{"formula": "TaWMo", "sg": "No. 42", "case": "-1.5% uniaxial strain along [100]", "xc": "PET-OMat-S (machine-learned potential)", "strain-induced change in total energy [meV per atom]": 3.479, "uniaxial normal stress (compression negative) [GPa]": -4.490}
{"formula": "trigonal Te", "sg": "P3121", "case": "+1.5% biaxial strain in the (10-10) plane", "xc": "PET-OMAD-S (machine-learned potential)", "strain-induced change in total energy [meV per atom]": 2.982, "avg. in-plane stress (+ = tension) [GPa]": 0.807}
{"formula": "CdHg2S3", "sg": "No. 8", "case": "-1% biaxial strain in the (100) plane", "xc": "PBEsol+D3(BJ)", "strain-induced change in total energy [meV per atom]": 1.420, "avg. in-plane stress (+ = tension) [GPa]": -0.934}
{"formula": "InAl3O6", "sg": "No. 8", "case": "+0.5% biaxial strain in the (001) plane", "xc": "GGA-PBE", "strain-induced change in total energy [meV per atom]": 0.539, "avg. in-plane stress (+ = tension) [GPa]": 1.603}
{"formula": "CdHg2Te3", "sg": "No. 44", "case": "-1% biaxial strain in the (010) plane", "xc": "GGA-PBEsol", "strain-induced change in total energy [meV per atom]": 1.491, "avg. in-plane stress (+ = tension) [GPa]": -0.667}
{"formula": "InGaP2", "sg": "No. 156", "case": "+1% uniaxial strain along [0001]", "xc": "PBEsol+D3(BJ)", "strain-induced change in total energy [meV per atom]": 1.000, "uniaxial normal stress (compression negative) [GPa]": 1.454}
{"formula": "ScAl2N3", "sg": "P3m1", "case": "-1% biaxial strain in the (0001) plane", "xc": "GGA-PBEsol", "strain-induced change in total energy [meV per atom]": 2.948, "avg. in-plane stress (+ = tension) [GPa]": -3.926}
{"formula": "alpha-LiGaO2", "sg": "No. 166", "case": "+2.4% uniaxial strain along [11-20]", "xc": "GGA-PBEsol", "strain-induced change in total energy [meV per atom]": 4.033, "uniaxial normal stress (compression negative) [GPa]": 6.251}
{"formula": "InGaAlAs3", "sg": "No. 156", "case": "-4.5% biaxial strain in the (0001) plane, other dimensions held", "xc": "MACE-MPA-0 (machine-learned potential)", "strain-induced change in total energy [meV per atom]": 53.75, "avg. in-plane stress (+ = tension) [GPa]": -8.297}
{"formula": "ZrSnS4", "case": "nanosheet, -0.5% biaxial strain in its plane", "xc": "WC", "strain-induced change in total energy [meV per atom]": 0.632, "mean normal membrane stress (tension positive) [N/m]": -0.431}
{"formula": "27R-SiC", "case": "-1% biaxial strain in the (0001) plane", "xc": "Vashishta (force field)", "strain-induced change in total energy [meV per atom]": 2.994, "avg. in-plane stress (+ = tension) [GPa]": -4.762}
{"formula": "B20 CoSi", "sg": "P213", "case": "-3% biaxial strain in the (001) plane", "xc": "GFN1-xTB (tight binding)", "strain-induced change in total energy [meV per atom]": 24.14, "avg. in-plane stress (+ = tension) [GPa]": -11.83}
{"formula": "WSTe", "sg": "No. 187", "case": "+3% uniaxial strain along [1-100]", "xc": "PET-OMat-S+D3(BJ) (machine-learned potential)", "strain-induced change in total energy [meV per atom]": 9.499, "uniaxial normal stress (compression negative) [GPa]": 4.754}
{"formula": "Ni2In3", "sg": "No. 164", "case": "-1% biaxial strain in the (0001) plane", "xc": "GGA-PBE", "remark": "doubtful", "strain-induced change in total energy [meV per atom]": 2.127}
{"formula": "InGaN2", "sg": "No. 156", "case": "+1.5% biaxial strain in the (11-20) plane", "xc": "GFN1-xTB (tight binding)", "strain-induced change in total energy [meV per atom]": 3.259, "avg. in-plane stress (+ = tension) [GPa]": 2.301}
{"formula": "MoAg", "sg": "No. 123", "case": "-1.2% biaxial strain in the (001) plane", "xc": "GGA-PBEsol", "remark": "doubtful", "strain-induced change in total energy [meV per atom]": 5.796}
{"formula": "moncheite (PtTe2)", "case": "-1.5% biaxial strain in the (10-10) plane", "xc": "MACE-MPA-0 (machine-learned potential)", "strain-induced change in total energy [meV per atom]": 3.321, "avg. in-plane stress (+ = tension) [GPa]": -1.393}
{"formula": "HgSiN2", "sg": "No. 156", "case": "-2.4% biaxial strain in the (11-20) plane", "xc": "MACE-MPA-0 (machine-learned potential)", "strain-induced change in total energy [meV per atom]": 15.27, "avg. in-plane stress (+ = tension) [GPa]": -8.120}
{"formula": "Co", "sg": "No. 225", "case": "+1.5% uniaxial strain along [111], other dimensions held", "xc": "MEAM (force field)", "strain-induced change in total energy [meV per atom]": 2.564, "uniaxial normal stress (compression negative) [GPa]": 4.871}
{"formula": "NaBaCeAsO6", "sg": "No. 216", "case": "-4.5% biaxial strain in the (001) plane", "xc": "GGA-PBEsol", "strain-induced change in total energy [meV per atom]": 65.48, "avg. in-plane stress (+ = tension) [GPa]": -18.62}
{"formula": "Cd4SSe2Te", "sg": "No. 6", "case": "+2.25% biaxial strain in the (010) plane", "xc": "Stillinger-Weber (force field)", "strain-induced change in total energy [meV per atom]": 8.870, "avg. in-plane stress (+ = tension) [GPa]": 2.183}
{"formula": "InAlCO", "sg": "No. 156", "case": "+2.4% biaxial strain in the (0001) plane", "xc": "GGA-PBEsol", "strain-induced change in total energy [meV per atom]": 10.40, "avg. in-plane stress (+ = tension) [GPa]": 4.930}
{"formula": "Cd3F2Br2Cl2", "sg": "Fmmm", "case": "-0.5% uniaxial strain along [001]", "xc": "CHGNet 0.3.0 (machine-learned potential)", "strain-induced change in total energy [meV per atom]": 0.107, "uniaxial normal stress (compression negative) [GPa]": -0.204}
{"formula": "SrRuO3", "sg": "I4/mcm", "case": "+3% uniaxial strain along [110]", "xc": "CHGNet 0.3.0 (machine-learned potential)", "strain-induced change in total energy [meV per atom]": 4.774, "uniaxial normal stress (compression negative) [GPa]": 3.880}
{"formula": "MoWO6", "sg": "No. 99", "case": "+2.25% biaxial strain in the (001) plane, other dimensions held", "xc": "r²SCAN", "remark": "doubtful", "strain-induced change in total energy [meV per atom]": 21.40}
{"formula": "NiO", "case": "nanosheet, +2.4% uniaxial strain in its plane, at right angles to a shortest lattice vector", "xc": "PET-OMat-S (machine-learned potential)", "strain-induced change in total energy [meV per atom]": 3.801, "uniaxial stress (tension positive) [N/m]": 1.323}
{"formula": "Sm3InN", "sg": "Pm-3m", "case": "-0.75% uniaxial strain along [001]", "xc": "PET-OMat-S (machine-learned potential)", "strain-induced change in total energy [meV per atom]": 0.611, "uniaxial normal stress (compression negative) [GPa]": -1.094}
{"formula": "Ga8P3NAs4", "sg": "No. 160", "case": "+0.75% biaxial strain in the (0001) plane", "xc": "GGA-PBE", "remark": "doubtful: it includes the strain energy of another functional's geometry", "strain-induced change in total energy [meV per atom]": -3.660}
{"formula": "Li2CdSiO4", "sg": "No. 20", "case": "+1.5% uniaxial strain along [001], other dimensions held", "xc": "GGA-PBE", "strain-induced change in total energy [meV per atom]": 0.794, "uniaxial normal stress (compression negative) [GPa]": 1.752}
{"formula": "AuGaAl", "sg": "No. 216", "case": "+4.5% biaxial strain in the (001) plane, other dimensions held", "xc": "SevenNet-0 (machine-learned potential)", "strain-induced change in total energy [meV per atom]": 35.59, "avg. in-plane stress (+ = tension) [GPa]": 5.873}
{"formula": "rock-salt SrTe", "sg": "No. 225", "case": "+2.4% uniaxial strain along [001], other dimensions held", "xc": "GGA-PBE", "strain-induced change in total energy [meV per atom]": 4.483, "uniaxial normal stress (compression negative) [GPa]": 1.546}
{"formula": "ScInN2", "sg": "No. 156", "case": "-3% biaxial strain in the (0001) plane", "xc": "GGA-PBEsol", "strain-induced change in total energy [meV per atom]": 19.32, "avg. in-plane stress (+ = tension) [GPa]": -7.152}